Computed values

24R-carborundum, N substitutional on C (N_{C}) (site 7 of 8), 4.17% N substitution; GFN1-xTB (tight binding); computed largest gap near E_F: 2.011 eV; computed HOMO-LUMO gap: 0.000 eV [experimental value: undoped SiC (24R, R3m): band gap = 2.73 eV (indirect, exciton energy gap (exciton binding energy not added), low temperature, optical absorption and luminescence)]
cotunnite-type lead difluoride, (010) face, 7.7-Å-thick slab; DFT (PBE); computed electronic band gap: 4.36 eV [experimental value: bulk PbF2 (CaF2 type, Fm-3m): band gap = 5.0 eV (approximate)]
InGaAlP3 [P3m1]; hybrid DFT (HSE06); computed largest gap near E_F: 1.876 eV; computed HOMO-LUMO gap: 1.876 eV
cubic potassium trifluoromanganate; LDA+U (remark: not the ground state); largest atomic spin magnetic moment: 4.695 μB [experimental value: ordered moment = 5 μB (perovskite, for Mn)]